[DFT-r2SCAN] MnPt3 in P63/mmc, no. 194: elastic constant (C11) = 339 GPa, elastic constant (C12) = 167 GPa, elastic constant (C13) = 154 GPa, elastic constant (C33) = 347 GPa, elastic constant (C44) = 53.8 GPa